First-principles data

trigonal Cs6OSe2 (space group No. 164) (at 1.5 GPa) was studied in mBEEF, where its mean electron mass equals 0.52 electron masses. Within MACE-MPA-0 (machine-learned potential), tetragonal Ag6CaSn2 (space group No. 123) is found to have a bulk modulus of 57 GPa. Within PBEsol+DMFT, tetragonal AlAu2InTi2 (space group No. 115) is found to have a largest lasting moment of a d shell in the paramagnet of 0.019 μB and a largest instantaneous moment of a d shell of 1.660 μB. tetragonal Ca4GeMg4Si3 (space group No. 107) (+1.5% biaxial strain in the (001) plane) was studied in DFT (r2SCAN), where its energy relative to the unstrained cell equals 3.099 meV/atom and its mean in-plane stress, positive in tension equals 1.426 GPa.